Task: estimate the PBE result for Mo6IrSi (Pm-3).
Answer: magnetic moment per atom 0.00 Bohr magnetons per atom

Q: What does r2SCAN give for CaLaV2O6 (Imm2)?
A: The magnetic moment per atom is 0.00 Bohr magnetons per atom.

Q: What does r2SCAN give for Mn6RhIrN (Pmmm) (remark: the magnetic order is undecided)?
A: The magnetic moment per atom is 0.00 Bohr magnetons per atom.

Q: What does HSE06 give for CoF3 (Ibam)?
A: The magnetic moment per atom is 0.00 Bohr magnetons per atom.

Task: estimate the PBE result for Nb9Rh (P4/m).
Answer: magnetic moment per atom 0.00 Bohr magnetons per atom

Task: estimate the r2SCAN result for ThMnSiO (P4/nmm).
Answer: magnetic moment per atom 0.00 Bohr magnetons per atom

Task: estimate the r2SCAN result for Rb2CrF5 (Cmcm).
Answer: magnetic moment per atom 0.00 Bohr magnetons per atom

Task: estimate the r²SCAN+rVV10 result for ThSiTe (I4/mmm).
Answer: magnetic moment per atom 0.00 Bohr magnetons per atom

Q: What does r²SCAN+U+rVV10 give for MgNiO2 (P4/mmm)?
A: The magnetic moment per atom is 0.00 Bohr magnetons per atom.

Q: What does PBE give for Li13Al2Si2 (R-3m)?
A: The magnetic moment per atom is 0.00 Bohr magnetons per atom.

Q: What does r²SCAN+rVV10 give for KSbSeS (P1)?
A: The magnetic moment per atom is 0.00 Bohr magnetons per atom.

Task: estimate the rev-vdW-DF2 result for BiSbSi2Se6 (R3).
Answer: magnetic moment per atom 0.00 Bohr magnetons per atom

Task: estimate the r²SCAN+U result for MnO (Pmmn).
Answer: magnetic moment per atom 0.00 Bohr magnetons per atom

Task: estimate the r²SCAN+rVV10 result for Na2PdCl6 (Fm-3m).
Answer: magnetic moment per atom 0.00 Bohr magnetons per atom

Q: What does r²SCAN+U give for Lu7Cr5O18 (P21/m) (remark: the magnetic order is undecided)?
A: The magnetic moment per atom is 0.00 Bohr magnetons per atom.

Q: What does r2SCAN give for Co3Be2Si (Fd-3m) (remark: the magnetic order is undecided)?
A: The magnetic moment per atom is 0.70 Bohr magnetons per atom.

Task: estimate the r2SCAN result for Li4PtHgGe2 (R3m).
Answer: magnetic moment per atom 0.00 Bohr magnetons per atom

Q: What does PBE give for GdIr2 (Fd-3m)?
A: The magnetic moment per atom is 2.34 Bohr magnetons per atom.
Experiment gives it a saturation moment per atom of 2.3 μB (MgCu2 type, 0 K).

Q: What does r²SCAN+rVV10 give for KPdO2(NO3) (P3)?
A: The magnetic moment per atom is 0.00 Bohr magnetons per atom.

Task: estimate the HSE06 result for ordered Hf0.7Ti0.3O2 (P-1).
Answer: magnetic moment per atom 0.00 Bohr magnetons per atom

Q: What does rev-vdW-DF2 give for TlBiTeI2 (P21/m)?
A: The magnetic moment per atom is 0.00 Bohr magnetons per atom.

Q: What does r²SCAN+rVV10 give for Mo3N4Te7I4 (P1)?
A: The magnetic moment per atom is 0.00 Bohr magnetons per atom.

Task: estimate the r2SCAN result for KIrPtSb2 (P4/nmm).
Answer: magnetic moment per atom 0.00 Bohr magnetons per atom

Task: estimate the r2SCAN result for V2MnSb3 (P63/mmc).
Answer: magnetic moment per atom 0.00 Bohr magnetons per atom